Within rev-vdW-DF2, the decomposition of surface-bound SiF<sub>4</sub> to surface-bound SiF<sub>3</sub> and fluorine adatom on Ir(111) is found to have a breaking Si-F bond distance at the TS of 1.70 angstrom, an imaginary frequency of the transition state (magnitude, rigid slab) of 116 cm-1, a q<sub>Bader</sub>(ads) at the TS of -0.27 e and a change in forward activation energy on including zero-point energy of -0.03 eV.

the gas-phase reaction MoH2Cp2 → MoH2Cp + Cp was studied in PBE0-D3(BJ) (remark: not checked against measurements; a ground state's spin is unsure), where its reaction enthalpy at 298 K equals 483.1 kJ/mol and its ΔS<sub>reaction</sub> (T = 298 K, P = 1 bar) equals 260 J/(mol K).

Within DD-PBE0, nitrogen substituting for oxygen in amorphous InGaZnO<sub>4</sub> (at an O site originally bonded to Ga at 1.92 Å, Zn at 2.00 Å, Ga at 2.11 Å, In at 2.25 Å) (remark: a learned potential made the glass; not checked against measurements, and a related check on crystals missed; one site in one model) is found to have a (+/-) charge transition level below the CBM of 1.42 eV and a (+/-) charge transition level above the VBM of 1.94 eV.

An Ag dopant on an Al site in ordered In<sub>0.125</sub>Al<sub>0.875</sub>N (Cm, monoclinic) (an ordered alloy, on the 2a site with 4 N neighbours at a mean 1.91 Å) was studied in r²SCAN with HSE06 band edges + a polaron self-interaction correction (remark: such peaks were too low in GaN), where its vertical emission energy for radiative electron capture by the -1 state equals 1.29 eV.